At the PET-OMAD-S (machine-learned potential) level, orthorhombic Ga3V2Ti (space group Cmmm, orthorhombic) (+2.4% [010] uniaxial strain, lateral dimensions fixed) (remark: without LO-TO splitting) shows a top zone-centre optical mode of 297 cm-1.
According to PET-OMat-S (machine-learned potential), tetragonal Mg2SiGeBi4 (space group I-4, tetragonal) (with the lattice vectors of Mg2SiGeSb4) (remark: without LO-TO splitting) has a top zone-centre optical mode of 316 cm-1.
According to DFT (r2SCAN), orthorhombic RuZr5 (space group Cmmm, orthorhombic) (remark: without LO-TO splitting) has a top zone-centre optical mode of 202 cm-1.
According to DFT (r2SCAN), rhombohedral AlBAs2 (space group R3m, rhombohedral) (under uniaxial strain of -1% in the [1-100] direction) (remark: without LO-TO splitting) has a top zone-centre optical mode of 639 cm-1.
At the MACE-MPA-0 (machine-learned potential) level, trigonal dititanium nitride (Ti2N) (space group P-3m1, trigonal) ([11-20]–[1-100] shear strain: +2.4%) (remark: without LO-TO splitting) shows a top zone-centre optical mode of 504 cm-1.
At the PET-MAD-S 1.6 (machine-learned potential) level, tetragonal AgYF4 (space group P4/mmm, tetragonal) (remark: without LO-TO splitting) shows a top zone-centre optical mode of 415 cm-1.
At the DFT (r2SCAN) level, rhombohedral FeVF6 (space group R-3, rhombohedral) ((0001) plane strained biaxially by +2%) (remark: without LO-TO splitting) shows a top zone-centre optical mode of 554 cm-1.
According to DFT (LDA), cubic CuGeBi (space group F-43m, cubic) (remark: without LO-TO splitting) has a top zone-centre optical mode of 130 cm-1.
According to GAM, tetragonal Zn2Ba2AsSbF2 (space group P4mm, tetragonal) (under uniaxial strain of -1% in the [100] direction) (remark: without LO-TO splitting) has a top zone-centre optical mode of 241 cm-1.
At the hybrid DFT (HSE06) level, tetragonal TlCs4I4Cl (space group I4, tetragonal) (under uniaxial strain of +0.8% in the [100] direction) (remark: without LO-TO splitting) shows a top zone-centre optical mode of 101 cm-1.
According to DFT (r2SCAN), rhombohedral Zn3HgSeTe3 (space group R3m, rhombohedral) (pressure: 3 GPa) (remark: without LO-TO splitting) has a top zone-centre optical mode of 231 cm-1.
At the r2SCAN+D3(BJ) level, orthorhombic MoWTi2S2Se6 (space group Pmm2, orthorhombic) ((010) plane strained biaxially by -1%) (remark: without LO-TO splitting) shows a top zone-centre optical mode of 392 cm-1.
According to hybrid DFT (HSE06), cubic InZnIrZr (space group F-43m, cubic) (+2% [110] uniaxial strain, lateral dimensions fixed) (remark: without LO-TO splitting) has a top zone-centre optical mode of 196 cm-1.
According to HISS, trigonal In3Pd2 (space group P-3m1, trigonal) (under uniaxial strain of +2% in the [11-20] direction) (remark: doubtful: differences from other cells or methods may come from unequal k-meshes, smearings or other settings; without LO-TO splitting) has a top zone-centre optical mode of 191 cm-1.
At the DFT (LDA) level, hexagonal AuSrAs (space group P63/mmc, hexagonal) (with the lattice vectors of SrAgAs) (remark: doubtful: differences from other cells or methods may come from unequal k-meshes, smearings or other settings; without LO-TO splitting) shows a top zone-centre optical mode of 174 cm-1.
At the PET-MAD-S 1.6+D3(BJ) (machine-learned potential) level, orthorhombic Be4Te3Se (space group Amm2, orthorhombic) ((010) plane strained biaxially by +2%) (remark: without LO-TO splitting) shows a top zone-centre optical mode of 510 cm-1.